Computed values

Formula  Symmetry  Method  Result
monoclinic sodium zirconium fluoride (Na5Zr2F13)  C2/m, No. 12  r²SCAN  electric field gradient V_zz at Zr -3.63 ×10²¹ V/m²; η of the EFG at Zr 0.40; absolute value of eQV_zz/h at the zirconium nucleus 15.4 MHz; highest NQR transition frequency for Zr 4.50 MHz
hexagonal CeHICl  P6_3mc, No. 186  r2SCAN+rVV10  electric field gradient V_zz at H -0.38 ×10²¹ V/m²; η of the EFG at H 0.00; absolute value of eQV_zz/h at the hydrogen nucleus 0.026 MHz; highest NQR transition frequency for H 0.020 MHz; electric field gradient V_zz at I 6.82 ×10²¹ V/m²; η of the EFG at I 0.08
CaAg2V4O12  P4/nbm  r²SCAN  electric field gradient V_zz at V -5.15 ×10²¹ V/m²; η of the EFG at V 0.40; absolute value of eQV_zz/h at the vanadium nucleus 6.48 MHz; highest NQR transition frequency for V 1.36 MHz
chalcopyrite MgSiP2  I-42d, No. 122  r²SCAN  electric field gradient V_zz at Mg 1.34 ×10²¹ V/m²; η of the EFG at Mg 0.00; absolute value of eQV_zz/h at the magnesium nucleus 6.43 MHz; highest NQR transition frequency for Mg 1.93 MHz; electric field gradient V_zz at Si 0.24 ×10²¹ V/m²; η of the EFG at Si 0.00